Simulation summary

polar orthorhombic HfO2 (space group 29) with cation-site Sc at 6.25% and compensating O vacancies on 1.56% of the O sublattice, in-plane lattice fixed to the polar phase's (001) plane at -3% biaxial strain, most stable orientation of this phase, one Hf30Sc2O63 special quasirandom structure
functional: r²SCAN
remark: not checked against measurements
shortest edge of the pseudocubic cell: 4.879 Å
middle edge of the pseudocubic cell: 5.083 Å
longest edge of the pseudocubic cell: 5.299 Å